clean copper (111) surface, ordered monolayer of the carboxylic acid C12H22O2 (R-COOH → RCOO* + ½ H2, R = undec-10-enyl), 4.55 molecules per nm², 1 per cell; rev-vdW-DF2; number of gauche bonds in the tails: 0 per cell; mean number of bonds to the surface: 2 per molecule; mean bond length from the molecule's O to the surface's Cu: 1.99 Å